First-principles data

Task: estimate the HSE06-D3//r2SCAN+rVV10 result for HfCp2Cl2 adsorbed on dried amorphous SiO2, with strained, exposed Si and 1.4 free OH per nm² (coverage 0.69 per nm², intact) (remark: the same calculation in r2SCAN+rVV10 missed its lab check; one small patch, and a learned potential made the glass; the surface is metastable, as it has a lower form).
Answer: adsorption energy E$_{ads}$ (negative = exothermic) -1.26 eV

Task: estimate the ωB97M-V//r2SCAN+rVV10 result for atomic H adsorbed on bare β-Si3N4(0001) (coverage 0.67 per nm²) (remark: not checked against measurements; the surface is metastable, as it has a lower form).
Answer: adsorption energy E$_{ads}$ (negative = exothermic) -3.23 eV and E$_{ad}$ referenced to 0.5 H$_{2}$ -0.87 eV

Q: What does CCSD(T)-corrected RPA+rSE//r2SCAN+rVV10 give for dimethylaluminium chloride adsorbed on Si(100)-(2×1) terminated by one Br on each dimer atom (coverage 0.85 × 10¹⁴ cm⁻², molecular state) (remark: not checked against measurements; counts from the monomer, though the vapour can be largely dimers; at best metastable, as a reacted form is lower in r2SCAN+rVV10)?
A: The adsorption energy E$_{ads}$ (negative = exothermic) is -0.43 eV.

Q: What does ωB97M-V//r2SCAN+rVV10 give for SF6 adsorbed on bare anatase TiO2(101) (coverage 0.86 per nm², intact) (remark: not checked against measurements)?
A: The adsorption energy E$_{ads}$ (negative = exothermic) is -0.35 eV.

Task: estimate the rev-vdW-DF2//r2SCAN+rVV10 result for F$_{2}$ adsorption on chlorinated monoclinic HfO$_{2}$($\bar{1}$11) bearing 2.3 μ1-Cl and 6.9 μ2-Cl per nm² (coverage 0.76 × 10¹⁴ cm⁻², molecular state) (remark: not checked against measurements; at best metastable, as a reacted form is lower in r2SCAN+rVV10).
Answer: adsorption energy E$_{ads}$ (negative = exothermic) -0.37 eV

Q: What does vdW-DF2 give for CF$_{2}$ on TiN(111) with surface NH groups at full coverage in the next nitrogen lattice positions (coverage 1.08 × 10¹⁴ cm⁻², molecular state) (remark: not checked against measurements; an idealized termination; at best metastable, as a reacted form is lower in r2SCAN+rVV10)?
A: The adsorption energy E$_{ads}$ (negative = exothermic) is -0.88 eV.

Task: estimate the optB88-vdW//rev-vdW-DF2 result for the Zn(C$_{2}$H$_{5}$)F/W(110) adsorption system (remark: the same calculation in rev-vdW-DF2 missed its lab check; an adsorbate has partly split).
Answer: E$_{ads}$ (negative if bound) -2.13 eV and formation energy relative to Zn(s), CH$_{4}$(g), HF(g) and H$_{2}$(g) -0.44 eV

Task: estimate the HSE06-D3//r2SCAN+rVV10 result for SO2Cl2 adsorbed on hydroxylated α-Al2O3(0001), with 15.3 bridging OH per nm² (coverage 0.73 per nm², intact) (remark: not checked against measurements).
Answer: adsorption energy E$_{ads}$ (negative = exothermic) -0.57 eV

Task: estimate the RPBE//rev-vdW-DF2 result for cyclo[C(CHCH$_{2}$)CHCHCHCHCH](ads) on Ru(10$\bar{1}$1) (remark: the same calculation in rev-vdW-DF2 missed its lab check).
Answer: E$_{ads}$ (negative if bound) -1.72 eV and formation energy relative to CH$_{4}$(g) and H$_{2}$(g) 8.09 eV

Task: estimate the RPBE//rev-vdW-DF2 result for CH$_{2}$CNH on the Hf/N-terminated (100) surface of HfN (remark: the same calculation in rev-vdW-DF2 missed its lab check).
Answer: E$_{ads}$ (negative if bound) -1.78 eV and energy of formation from CH$_{4}$(g), NH$_{3}$(g) and H$_{2}$(g) 2.64 eV

Task: estimate the r2SCAN+rVV10 result for H2S adsorbed on Mo(110), with half a layer of O in threefold hollows (2×1) (coverage 0.89 per nm², intact) (remark: not checked against measurements; at best metastable, as a reacted form is lower in r2SCAN+rVV10).
Answer: adsorption energy E$_{ads}$ (negative = exothermic) -0.80 eV